{"compound": "gas-phase reaction AlBr2Cl → AlBr2 + Cl", "method": "a collision-limit estimate on ωB97M(2)//PBE0-D3(BJ) with Lindemann falloff", "remark": "not checked against measurements", "log10(k_max / s⁻¹) at 300 °C in 100 Pa N₂, with k_max an upper bound on the rate constant": -29.1}
{"compound": "N₂H₄ on an isolated monolayer of MoS₂", "system": "coverage 0.72 per nm², intact", "method": "ωB97M-V//r2SCAN+rVV10", "remark": "not checked against measurements", "adsorbate binding energy E_b (more negative = stronger binding) [eV]": -0.28}
{"compound": "H₂S on clean monoclinic ZrO₂(-111)", "system": "coverage 0.75 per nm², reacted: split into SH (on Zr) and H (on O), 1 S-H bond opened", "method": "HSE06-D3//r2SCAN+rVV10", "remark": "not checked against measurements; other products may be lower", "energy change on reactive adsorption of the gas-phase molecule (negative if exothermic) [eV]": -1.64}
{"compound": "adsorbate-free Cu(111)", "system": "surface Cu atom (bonded to 9 Cu, and to Si of the adsorbate; level with the adsorbate-free surface's top heavy atom; Cu-Cu 2.48 to 2.58 Å, Cu-adsorbate Si 2.79 Å) beside reacted Si(nPr)Cl3 (split into C3H7Cl2Si (on Cu) and Cl (on Cu)), coverage 1.14 per nm²", "method": "r2SCAN on r2SCAN+rVV10 geometries", "remark": "other products may be lower", "Bader charge on Cu in the ground state [e]": 0.06, "Q_Bader of Cu (final state, incl. core-hole charge) [e]": 0.56}
{"compound": "CH₃C(CH₂)CHC(CH₂)(CH₃)O* dissociation into CH₃C(CH)CH₂* and CH₃C(CH₂)O* on Ru(10-15)", "method": "harmonic transition-state theory on r2SCAN+rVV10//rev-vdW-DF2", "remark": "the same calculation in rev-vdW-DF2 missed its lab check on barriers", "log10 k_fwd (s⁻¹) at 200 °C": 5.6, "log10 k_fwd (s⁻¹) at 300 °C": 7.0, "log10 k_fwd (s⁻¹) at 400 °C": 7.9, "300 °C reverse rate constant per site at unit coverages, log10(k/s⁻¹)": -2.6}
{"compound": "vacuum-separated Hf₀.₅Zr₀.₅O₂ (011) slab containing 8 cation planes and constructed from the non-centrosymmetric orthorhombic structure (space group Pca2_1)", "system": "polar axis c, Hf and Zr in alternate planes, with 1 × (NH2⁻ added on the positive face and H⁺ added on the negative face) per 37 Å² cell", "method": "HSE06 on r2SCAN+rVV10 geometries", "remark": "not checked against measurements; sensitive to the arrangement of H; the k-mesh can miss a band edge", "bulk-referenced electron affinity (positive polarization face) [eV]": 2.19, "electron affinity from the bulk CBM at the negative polar surface [eV]": 1.09}
{"compound": "pristine AlN(10-10)", "system": "etch step *AlCl + HCl(g) → *AlCl-Cl + H (on 1 N) (HCl splitting its H-Cl bond; once the site has reacted with 1 HCl), 0.93 nm² cell", "method": "rev-vdW-DF2//r2SCAN+rVV10", "remark": "not checked against measurements; a barrierless path may exist; a higher saddle may lie on the way; the saddle covers only a later part of the step", "activation energy barrier with the start of the path taken as zero [eV]": 0.26, "relative TS energy (separated reactants = 0) [eV]": -2.74}
{"compound": "hexagonal Al₅W", "space_group": "P6₃22, No. 182", "system": "point defect Wᵢ", "method": "RPBE + defect scattering theory", "remark": "not checked against measurements; only the initial slope, as a whole at.% may add far less; a host atom left its site as it relaxed; may depend on the cell's size", "direction-averaged residual resistivity per atomic percent in the dilute limit [μΩ cm per at.%]": 70.1}
{"compound": "α-Al2O3", "space_group": "R-3c", "system": "Si on Al's site next to a vacancy of O, charge +1", "method": "r²SCAN", "remark": "such values missed their lab check", "initial-state ΔBE(O 1s) vs. defect-free crystal (single atom at r = 2.1 Å from defect center) [eV]": 0.82, "initial-state O 1s BE shift vs. pristine bulk (one atom at 2.2 Å from the defect center, lower-valued of 2 distinct environments there) [eV]": 0.81, "average initial-state O 1s core-level shift (CLS, binding-energy scale) from pristine bulk for 2 atoms in the shell 2.2 Å from the defect center, higher in value of the shell's 2 environments [eV]": 0.89, "initial-state ΔBE(O 1s) vs. defect-free crystal (single atom at r = 2.7 Å from defect center) [eV]": 0.61, "O 1s BE(defective) − BE(pristine), initial state only, 2-atom mean for the lower-valued of 2 kinds of site at 2.9 Å from the defect centre [eV]": 0.46, "O 1s BE(defective) − BE(pristine), initial state only, single atom, higher-valued of 2 kinds of site at 2.9 Å from the defect centre [eV]": 0.58}
{"compound": "the aqueous cleavage of the Si-Si bond of SiH2(SiH3)-SiH3 (a cluster model of silicon) by HF with acetic acid", "system": "3 further explicit waters, etchant at 1 mol/L, its parts already together, associative path", "method": "LC-ωPBE-D3(BJ)/SMD//B3LYP-D4", "remark": "this method missed its lab check; in ωB97M-V/SMD it lies below a neighboring minimum, so is no barrier from that side", "Gibbs activation energy ΔG‡ of TS1 measured from the separate reactants (3 H transfers with formation of the Si-F bond, 25 °C) [kJ mol⁻¹]": 82.3}
{"compound": "gaseous W(CO)2(N2)⁺", "system": "quartet, cation of: dicarbonyl(dinitrogen)tungsten", "method": "ωB97M-V//ωB97X-D3(BJ)", "relative electronic energy of the doublet state (quartet = 0) [eV]": 0.19}
{"compound": "amorphous Si₃N₄ with surface densities of 4.3 NH₂ and 4.3 NH per nm²", "system": "reaction N-H* + Ru(tmm)(CO)3 → N-Ru(CO)3(tmm·H)* (Ru(tmm)(CO)3 = tricarbonyl(trimethylenemethane)ruthenium) at a full inhibitor layer of 1,2,4-triazole (bound by triazole + NH2* → C2H2N3* + NH3; 3.4 per nm²), less one molecule per cell,, 1.16 nm² cell", "method": "r2SCAN+rVV10", "remark": "one patch of a glass that a learned potential made; the slab has a lower form", "H–C distance between the reacting atoms in the transition state [Å]": 1.40, "Ru–N distance between the reacting atoms in the transition state [Å]": 2.35, "N–H distance between the reacting atoms in the transition state [Å]": 1.29, "Ru–C distance between the reacting atoms in the transition state [Å]": 3.27}
{"compound": "gas-phase reaction HfCp2Cl2 → HfCpCl2 + Cp", "method": "ωB97M(2)//PBE0-D3(BJ)", "remark": "not checked against measurements", "BDE at 298 K [kJ mol⁻¹]": 403.8}
{"compound": "the reaction CH3NH* → CH2NH* + H* on Si-terminated tetragonal WSi2(112)", "method": "RPBE//rev-vdW-DF2", "remark": "not checked against measurements", "surface reaction energy ΔE, each adsorbate in its own cell [eV]": 0.39}
{"compound": "amorphous In-Ga-Zn oxide (In:Ga:Zn = 2:2:1)", "system": "Ga atom (bonded to 5 O; 2.50 Å from the defect) at interstitial H (charge +1; as a hydroxyl; nearest metals Ga at 2.3 Å, Ga at 2.5 Å, Ga at 2.6 Å, In at 2.7 Å and In at 3.5 Å)", "method": "r²SCAN", "remark": "such values missed their lab check; a learned potential made the glass; includes a lasting rearrangement of the glass", "⁷¹Ga quadrupole coupling constant (C_Q) [MHz]": -21.8, "η_Q": 0.47}
{"compound": "silicon (100)-(2×1) surface in which every dimer carries one OH group and one hydrogen atom (OH always on the same side of the row)", "system": "reaction O-H* + SiMe3(NMe2) → O-SiMe3* + HNMe2 (SiMe3(NMe2) = (dimethylamino)trimethylsilane), 1.18 nm² cell", "method": "ωB97M-V//r2SCAN+rVV10", "remark": "r2SCAN+rVV10 missed its lab check on barriers", "activation barrier relative to the adsorbed state [eV]": 0.49, "E_TS − E(separated reactants) [eV]": -0.29}
{"compound": "scandium and tantalum co-doped tetragonal-phase Hf₀.₅Zr₀.₅O₂ (P42/nmc), at 3.12% and 3.12% of cation sites, respectively", "system": "stress-free, one quasi-random Hf15Zr15ScTaO64 cell", "method": "LDA", "remark": "the same calculation in r2SCAN+rVV10 missed its lab check; functionals disagree widely", "⟨ε^S⟩, static relative permittivity": 53.9, "smallest principal static relative permittivity, strain-clamped": 19.3, "intermediate principal low-frequency dielectric constant at constant strain, ionic plus electronic": 68.9, "largest principal low-frequency dielectric constant, clamped (fixed strain)": 73.4}
{"compound": "(-111) face of bare monoclinic HfO₂", "system": "ordered monolayer of the carboxylic acid C3H6O2 (R-COOH → RCOO* + H*, R = ethyl, H* on a surface anion)", "method": "BEEF-vdW on rev-vdW-DF2 geometries", "remark": "not checked against measurements; a small difference, which magnifies errors", "reaction energy per additional molecule as coverage goes from 2.29 to 4.58 nm⁻² (negative if favourable) [eV]": -1.2}
{"compound": "[As(C₆H₄O₂)(OH)] dissolved in water", "system": "trigonal pyramidal, singlet, ligand bound by 2 phenolic O; ligand, in any protonation state: catecholate", "method": "ωB97M-V/SMD//B3LYP-D4 with no outer waters", "highest occupied MO energy [eV]": -8.299, "energy of the lowest unoccupied molecular orbital (which may be diffuse) [eV]": 1.122, "implicit-solvent free energy of solvation [kJ mol⁻¹]": -65.5, "dipole moment [D]": 4.29}
{"compound": "gas-phase ion-pair formation e⁻ + Cu(OEt) → Cu⁻ + OEt⁺ (rearranged) + e⁻", "method": "PBE0-D3(BJ)//ωB97X-D3(BJ)", "remark": "not checked against measurements", "thermochemical threshold at 0 K [eV]": 7.57}
{"compound": "perovskite CaTiO3 with 1 Ga for Ti and 1 interstitial H in 8 formula units", "system": "lowest arrangement found, stress-free, space group P1, pseudocubic axes a ≤ b ≤ c", "method": "r2SCAN+rVV10", "remark": "not checked against measurements", "unit-cell edge length a [Å]": 3.809, "unit-cell edge length b [Å]": 3.816, "length of lattice vector c [Å]": 3.827, "volume per formula unit [Å^3]": 55.61, "average cation–anion–cation bond angle between linked octahedra [°]": 153.4, "max. cell-angle deviation from 90° [°]": 1.3}
{"compound": "(10-10)-plane 180° domain wall of wz-ZnO", "system": "the zigzag inversion boundary IDB*", "method": "HSE06 on r2SCAN+rVV10 geometries", "remark": "not checked against measurements", "domain wall formation energy (DWE) [mJ/m²]": 144.2, "Peierls barrier of the domain wall per unit area [mJ/m²]": 231.2}
{"compound": "clean Si(001)-2×1 with a single Ge atom at the nearest non-bonded equivalent surface site", "system": "reaction PH3(g) → PH2* + H* (dissociative adsorption) at the two atoms of one dimer (bare Si and bare Si), 2.36 nm² cell", "method": "rev-vdW-DF2//r2SCAN+rVV10", "remark": "not checked against measurements", "reaction energy ΔE, separated reactants → product [eV]": -2.12}
{"compound": "aqueous deprotonation reaction [FeCl(H₂O)₅]⁺ → [FeCl(OH)(H₂O)₄] + H⁺", "method": "ωB97M-V/C-PCM//B3LYP-D4 with no outer waters and a literature proton hydration energy", "remark": "the same calculation in ωB97M-V/SMD missed its lab check", "acid dissociation constant (pKa) at 25 °C": 8.9}
{"compound": "hydroxylated β-Ga2O3(010), with 5.8 terminal OH and 5.8 bridging OH per nm²", "system": "reaction O-GaMe2* + O → O-GaMe(CH2)* + OH (hydrogen abstraction by a radical; following O-H* + GaMe3 → O-GaMe2* + CH4; the grafted Ga is bonded to one O and one OH of the surface), 1.37 nm² cell", "method": "HSE06-D3(BJ)//r2SCAN+rVV10", "remark": "not checked against measurements", "E_ads of the unreacted molecule (negative = bound) [eV]": -0.32, "reaction energy after desorption of the gaseous product, relative to the separated reactants [eV]": -0.21}
{"compound": "amorphous InGaZnO₄ cooled from the melt at 270 K/ps", "system": "O atom (bonded to 2 In and 2 Zn; to 3 In and 1 Zn without the defect; 3.48 Å from the defect) at interstitial H (charge -1; as a hydroxyl; nearest metals Zn at 2.6 Å, Zn at 2.7 Å, Zn at 2.8 Å, In at 2.9 Å and In at 3.3 Å)", "method": "HSE06 on r2SCAN geometries", "remark": "such values missed their lab check; a learned potential made the glass; metals trap two of the electrons, and in HSE06 such forms are almost never as stable as charge +1; includes a lasting rearrangement of the glass", "electric quadrupole coupling constant C_Q of the O-17 nucleus [MHz]": -2.69}
{"compound": "disordered RuO2 layer on Ru(0001), with 3.8 OH per nm² (a model of ruthenium's native oxide) versus amorphous SiO2 with 4.1 OH per nm²", "system": "initial uptake of HfCl4 after the inhibitor aniline (100 Pa; a full layer wherever it stays), precursor at 10 Pa", "method": "transition-state theory on optB88-vdW//r2SCAN+rVV10 (no better than guessing on published processes)", "remark": "r2SCAN+rVV10 missed its lab check on sticking probabilities; first steps on ideal surfaces, not a film's selectivity; one patch of a glass that a learned potential made; the limits are for a further step that takes 1 s or no time; the slab has a lower form; this approach missed its lab check on selectivity; uptake on oxidised Ru is rough", "lower limit of the base-10 logarithm of the rate of uptake on oxidised Ru relative to that on SiO₂ at 250 °C": -14.3, "lower limit of the base-10 logarithm of the rate of uptake on oxidised Ru relative to that on SiO₂ at 350 °C": -14.1, "upper limit of log10 of the uptake rate on oxidized Ru over that on SiO₂ at 250 °C": -10.3, "upper limit of log10 of the uptake rate on oxidized Ru over that on SiO₂ at 350 °C": -9.5}
{"compound": "the aqueous cleavage of the Si-N bond of Si(NHSiH3)2(NH2)-NH2 (a cluster model of silicon nitride) by HF with H3O⁺", "system": "3 further explicit waters, etchant at 1 mol/L, its parts already together, a second alternative to the lowest path found, associative path", "method": "ωB97M-V/SMD//B3LYP-D4", "remark": "this method missed its lab check; rough, as a constrained structure stands in for a saddle; ωB97M-V's Si-N barriers are far below those from measured etch rates", "maximum Gibbs energy rise from the reactants or any minimum to a later transition state at 25 °C [kJ mol⁻¹]": 37.7}
{"compound": "single Ir atom on free-standing monolayer 1H-WS₂ with one S of the top layer substituted by O", "system": "where it lands from below", "method": "r2SCAN+rVV10", "Bader partial charge of iridium [e]": 0.15, "Hirshfeld-partitioned spin magnetization on Ir [μ_B]": 0.61, "total magnetization [μ_B]": 1, "shortest Ir–S distance d_min [Å]": 2.23, "shortest Ir–W distance d_min [Å]": 2.67}
{"compound": "contact between two (001) faces of C54-phase TiSi₂ with 6.8 interfacial oxygen atoms per square nanometer", "system": "listed from the bottom up, close-packed rows parallel, with a the shortest axis and c the longest", "method": "r2SCAN + Landauer transport", "remark": "this method missed its lab check on sharp joins of pure metals; an idealized interface; a lower structure may exist", "Sharvin-corrected specific resistance [fΩ m²]": 3.69, "mean electron reflectance [%]": 66.5, "conductance per area from the Landauer formula [×10¹⁵ S/m²]": 0.1804}
{"compound": "Heusler MgNi₂Sn", "system": "r2SCAN structure", "method": "r2SCAN + SOC + Boltzmann transport with a constant relaxation time", "remark": "the same calculation in r2SCAN missed its lab check on Hall coefficients for a constant mean free path", "ordinary low-field Hall coefficient R_H at 295 K (negative for electrons) [×10⁻¹⁰ m³/C]": 0.446}
{"compound": "gaseous MoF2Cl3", "system": "name: trichlorodifluoromolybdenum", "method": "ωB97M-V//ωB97X-D3(BJ)", "remark": "not checked against measurements; unsure, as CCSD(T) disagrees", "vertical IP [eV]": 10.07}